DFT results

Crystal & Symmetry & Theory & First-shell ⟨d⟩ at the Cs site [angstrom] \\
\hline
ordered CsAuSe₀.₅S₂.₅ & C2, No. 5 & hybrid DFT (HSE06) & 3.757 \\